First-principles data

compound	system	theory	remark	C_Q (e²qQ/h) of ⁶⁷Zn [MHz]	EFG asymmetry parameter η
low-density a-InGaZnO4 model with ρ = 4.75 g·cm⁻³	Zn atom (bonded to 4 O at 1.95 to 2.01 Å), pristine, quenched model 6	DFT-r2SCAN	such values missed their lab check; a learned potential made the glass	31.3	0.32